DFT results

When the initial uptake of (1,3-cyclohexadiene)(p-cymene)ruthenium with no inhibitor on Ru(0001) (clean) vs. a-TiO2 (4.1 OH nm⁻²) (precursor partial pressure 10 Pa) is calculated with transition-state theory on optB88-vdW//r2SCAN+rVV10 (no better than guessing on published processes) (remark: r2SCAN+rVV10 missed its lab check on sticking probabilities; first steps on ideal surfaces, not a film's selectivity; one patch of a glass that a learned potential made; the limits are for a further step that takes 1 s or no time; this approach missed its lab check on selectivity; uptake on Ru(0001) may be too high; uptake on TiO2 may be too low), the lower limit of log10 of the uptake rate on Ru(0001) over that on TiO2 (250 °C) is 0.0, the lower limit of log10 of the uptake rate on Ru(0001) over that on TiO2 (350 °C) is 0.0, the upper limit of log10 of the uptake rate on Ru(0001) over that on TiO2 (250 °C) is 1.8 and the upper limit of log10 of the uptake rate on Ru(0001) over that on TiO2 (350 °C) is 4.8.